Simulation summary

Calculations on an interstitial Mg atom (Mgᵢ) in InAl₃As₄ (P4̄3m) (an ordered alloy) with DD-RSH-CAM (remark: a lower state may be missing; the guest may have taken a host atom's site; this method missed its lab check) yield a (2+/0) CTL above the VBM of 1.72 eV and a (2+/0) CTL below the CBM of 0.53 eV.
With HSE06, we obtain for the Ti–B complex (Ti_{Si}–B_{Si}) in β-Si₃N₄ (charge 0, spin 1/2, about Cs symmetry, nucleus: B with 4 N at 1.57 to 1.63 Å, part of the defect, 1.63 Å from the atom with the most spin) (remark: in a test radical the isotropic part was over 25% off the all-electron value) a ¹¹B Fermi contact term A_iso of -16.6 MHz and an axial part b of the boron-11 hyperfine tensor (where A∥ = a + 2b) of 2.00 MHz.
Calculations on an In atom (bonded to 6 O; to 5 O without the defect; 2.84 Å from the defect) at interstitial H (charge -1; as a hydroxyl; nearest metals Ga at 2.3 Å, In at 2.5 Å, In at 2.5 Å, In at 2.8 Å and Ga at 3.1 Å) in In-Ga-O in the amorphous phase (In:Ga at. ratio 1:2) with r²SCAN (remark: such values missed their lab check, which had only other elements; a learned potential made the glass; metals trap two of the electrons, and in HSE06 such forms are almost never as stable as charge +1; includes a lasting rearrangement of the glass) yield a ¹¹⁵In NMR quadrupolar coupling parameter C_Q of 69 MHz and a η (EFG) of 0.87.
Calculations on Sb on Zn's site in MgZnO2 (Pmc21) (an ordered alloy, in the growth that favours it most, with chemical potentials relative to the elements of 0 eV for Sb and -0.81 eV for Zn) with r2SCAN with HSE06 band edges (remark: the host itself is unstable; the chemical potentials are unsure; an unsure finite-size correction; not checked against measurements) yield a formation energy (charge +3, Fermi level at VBM) of -4.27 eV and a formation energy (charge +2, Fermi level at VBM) of -2.45 eV.
With r2SCAN+rVV10//rev-vdW-DF2, we obtain for solid Re(C5H4NO)(CO)4 (C5H4NO has SMILES [O-]C=C1C=CC=N1) (molecular crystal, space group P21/c, 4 formula units per primitive cell) (remark: the same calculation in rev-vdW-DF2 missed its lab check on differences between like compounds; a free molecule wasn't fully relaxed) a vibrationless sublimation energy Δ_subE at 0 K of 100.6 kJ/mol and a Δ_subH at 298 K of 95.6 kJ/mol.
With r2SCAN ΔSCF, we obtain for a Zn atom (with a share of the trapped electrons; neighbours O at 1.93, 1.98 and 1.99 Å; nearest metal Ga at 2.47 Å; 1.51 Å from the defect) at an O vacancy (charge 0; the missing O was bonded to 1 Ga and 2 Zn; nearest metals Ga at 1.5 Å, Zn at 1.5 Å, Zn at 2.1 Å, Ga at 3.2 Å and Zn at 3.4 Å) in Ga-Zn-O in the amorphous phase (Ga:Zn at. ratio 1:2) (remark: not checked against measurements; a learned potential made the glass) a Zn 2p core-level binding energy shift relative to the Zn average in the defect-free film of 0.05 eV.
With PBEsol ΔSCF on HSE06 geometries, we obtain for an N atom (bonded to 1 H at 1.01 Å and 3 Ga at 1.95 to 1.96 Å; bonded to the added H; 6.4 Å into the GaN from the interface at the N face (000-1) of GaN) at interstitial H (charge +1; 5.4 Å into the GaN from the interface at the N face (000-1) of GaN) in a stack of Al₂SiO₅/GaN(0001) stack (remark: atoms' shifts narrowly missed their lab check; one small model of the interface) a ΔEB(N 1s) relative to the same atom in the defect-free system of 1.10 eV, a contribution of initial-state effects to the nitrogen 1s XPS shift compared with the same atom without the defect of 0.72 eV and a final-state (screening) contribution to the N 1s binding energy shift relative to the same atom in the defect-free structure of 0.38 eV.
Calculations on the reactant complex of the gas-phase abstraction Al(CH3CH(CH3)O)(CH3)2 + CF3 → Al(CH3C(CH3)O)(CH3)2 + CHF3 (doublet) with PBE0-D3(BJ)//ωB97X-D3(BJ) (remark: not checked against measurements) yield an enthalpy at 298 K with respect to the infinitely separated reactants of -12.2 kJ/mol.
Calculations on the GeH(GeH₃)₂–OH + H₃PO₄ reaction in water (Ge–O cleavage, cluster model of Ge) (3 further explicit waters, etchant at 1 mol/L, associative path) with r2SCAN-D4/SMD//B3LYP-D4 (remark: this method missed its lab check; rough, as its top isn't a saddle) yield a log₁₀(k_TST/s⁻¹) per bond (25 °C, [etchant] = 1 M) of 3.6.
Calculations on the Zn–Si complex (Zn_{Ga}–Si_{Ga}) in monoclinic Ga₂O₃ (charge +1, spin 1/2, on the Ga site with 4 O at a mean 1.84 Å and the Ga site with 4 O at a mean 1.84 Å, about C1 symmetry, nucleus: Si with 4 O at 1.63 to 1.66 Å, part of the defect, 4.72 Å from the atom with the most spin) with DD-PBE0 on HSE06 geometries (remark: the isotropic part lacks core polarization) yield a ²⁹Si isotropic hyperfine coupling constant of 0.16 MHz and a ²⁹Si anisotropic hyperfine parameter b (with A∥ = a + 2b) of -0.13 MHz.
With RPBE//rev-vdW-DF2, we obtain for the reaction TaI5* → TaI4* + I* on Si-terminated TaSi2(10-12) precovered with 13.8 H per nm² (1.53 nm² cell) (remark: the surface itself rearranges; the layer rearranges into a higher form than its reference, and a lower one may exist; the reactant is unbound in this method, so this means little) a forward barrier Ea,fwd, referenced to the adsorbed reactant of 1.30 eV.
Calculations on the vacancy–Hf complex (Va_{O}–Hf_{Al}) in θ-Al₂O₃ (in its lowest form at each charge) with DD-r2SCAN (remark: the supercell may bias an open shell's anisotropy; not checked against measurements) yield a slope of the defect formation energy versus biaxial strain in the (001) plane (tensile positive) for charge state 0 of -169 meV/% and a ∂E_form/∂ε for [100] uniaxial loading with free lateral relaxation, tensile strain positive, charge 0 of -6 meV/%.